| Compound | Symmetry | Method | Result |
|---|---|---|---|
| rhombohedral Pb$_{3}$P$_{2}$O$_{8}$ | - | r2SCAN+rVV10 | in-plane electron effective mass m*$_{ab}$ 0.55 m_0; electron effective mass along the c axis 0.80 m_0 |
| tetragonal BeBa$_{3}$ON$_{2}$ | P4/mmm | r2SCAN meta-GGA | in-plane electron effective mass m*$_{ab}$ 0.40 m_0; electron effective mass along the c axis 2.1 m_0 |
| triclinic C$_{8}$H$_{6}$N$_{2}$O$_{2}$ | P$\bar{1}$ | r2SCAN+rVV10 | electron effective mass along an axis tilted 17 degrees from [10$\bar{1}$] 2.6 m_0; electron effective mass along an axis tilted 35 degrees from [110] 6.2 m_0; electron effective mass along an axis tilted 22 degrees from [1$\bar{1}$0] 7.6 m_0 |
| AgPd3Cl8 | C2/m | r2SCAN+rVV10 | electron m* (∥ b) 0.94 m_0; electron effective mass along the c axis 10 m_0 |